Calculated properties

At the HSE06 level, Mg₆Zn₂S₃O₂SeTe₂ (Pmm2, orthorhombic) (remark: doubtful: it includes the strain energy of another functional's geometry) shows an energy of mixing from Zn8S3O2SeTe2 and Mg8S3O2SeTe2 in the Pmm2 structure of 47.18 meV/atom.